Computed values

## PtVS₂Se₂ (C2/m)
r2SCAN+D3(BJ) results
atomic volume: 19 Å³/atom